Compound & Space group & System & Method & Remark & Result \\
\hline
rhombohedral AgSnSe$_2$ (silver tin diselenide) & R$\bar{3}$m & substitutional indium on the tin site, substitution level 1/7 & DFT (PBE) & - & density of electronic states g(E) within roughly 0.4 eV on either side of the Fermi level 0.275 states/eV per atom \\
orthorhombic MnCoPd$_2$ (110) & Pmmm & 6.7 Å thick layer & DFT (r2SCAN) & - & magnetic moment 1.7 μ_B/atom \\
orthorhombic Nb$_2$TiC$_3$ (010) & Immm & 4.4 Å thick layer & DFT (PBE) & - & density of electronic states g(E) within roughly 0.2 eV on either side of the Fermi level 0.432 states/eV per atom \\
Ga4Te5S & P1 & - & PET-OMAD-S (machine-learned potential) & - & ΔH$_f$ -0.3 eV atom⁻¹ \\
monoclinic GeSi$_2$N$_4$ (010) & P2$_1$/m & 4.4 Å thick layer & DFT (PBEsol) & - & valence band maximum below the vacuum level 6.0 eV \\
LaNiBN & P4/nmm & Zn substituting for Ni, 1 in 8 & DFT (LDA) & - & density of electronic states g(E) within roughly 0.4 eV on either side of the Fermi level 0.407 states/eV per atom \\
rhombohedral GeSb$_2$Te$_4$ (GST-124) & R$\bar{3}$m & substitutional bismuth on the antimony site, substitution level 1/8 & DFT (PBEsol) & - & lattice parameter a 4.251 Å; lattice parameter c 39.03 Å; ⟨d⟩ from the doped site to its 6 NNs 3.137 Å; per-atom volume change ΔV/V$_0$ 0.788 % \\
rhombohedral Zr$_4$WC$_5$ & R$\bar{3}$m & substitutional tantalum on the zirconium site (site 1 of 2), substitution level 1/16 & DFT (r2SCAN) & doubtful: it includes the strain energy of another functional's geometry & substitutional energy 0.5 eV \\
trigonal NbReSi & P31m & substitutional germanium on the silicon site (6-fold site), substitution level 1/9 & LAK & - & density of electronic states g(E) within roughly 0.4 eV on either side of the Fermi level 0.425 states/eV per atom \\
Al2CTe & - & (11-20) film, about 7 Å thick (on the ordered crystal's own axes), with Se for the outermost Te & hybrid DFT (HSE06) & - & valence band maximum below the vacuum level 5.4 eV \\
tetragonal Rb$_2$AlGaO$_4$ & I$\bar{4}$m2 & - & DFT (PBEsol) & - & mixing energy relative to RbAlO$_2$ and RbGaO$_2$ in the Fd$\bar{3}$m structure -2.451 meV atom⁻¹ \\
SnSi & F-43m & - & GFN1-xTB (tight binding) & - & maximum zone-centre phonon frequency ω$_{max}$ of the modelled cell 360.5 cm-1; alloy formation energy referenced to the Fd$\bar{3}$m phases of silicon and tin 230.1 meV atom⁻¹ \\